Computed values

formula  symmetry  case  method  remark  result
α-cristobalite SiO2(101) with 4.9 single silanols per nm²  -  band of the symmetric Mo-Cl stretch of Cl bonded to Mo (mixed with the skeletal bend at Mo bonded to two Cl and three O; torsion of OH bonded to Si; one mode per cell) at the reacting site after the step O-MoOCl3* + H2O → O-MoOCl2(OH)* + HCl (earlier: MoOCl4 binds at O-H and loses Cl as HCl), 1.6 nm² cell  rev-vdW-DF2  such values missed their lab check in r2SCAN+rVV10; the product may have lower forms; less sure, as it couples to atoms that were held  ν̃_harm 353 cm-1
hexagonal La2O3  P-3m1  Si on La's site next to interstitial H, charge -2, C1 symmetry, local vibrational mode: the 2nd highest of 5  r²SCAN  the structure may be metastable in r2SCAN  ν_harm 925 cm-1; harmonic vibrational frequency with ¹⁸O substituted for ¹⁶O at an O site 1.71 Å from the defect Si atom 924 cm-1
hydroxylated m-HfO2(-111) (2.3 terminal OH and 2.3 μ-OH per nm²)  -  band of the antisymmetric Hf-O stretch of O bonded to three Hf (mixed with the skeletal bend at Hf bonded to seven O; antisymmetric Hf-O stretch of O bonded to two Hf; one mode per cell) at the reacting site before the step (O)2HfCl2* + H2O → (O)2HfCl(OH)* + HCl (earlier: HfCl4 binds at O-H and loses Cl as HCl, then the grafted group loses Cl as HCl to another O-H), 1.3 nm² cell  rev-vdW-DF2  such values missed their lab check in r2SCAN+rVV10; less sure, as it couples to atoms that were held  ν̃_harm 605 cm-1
silicon  -  aluminum–lithium defect pair (Al_Si–Li_i), charge 0, C3v symmetry, local vibrational mode: the only one, shared by the defect's Al and Li  RPBE at r²SCAN's lattice  -  vibrational wavenumber in the harmonic approximation using a cell with 64 sites and a single k point 540 cm-1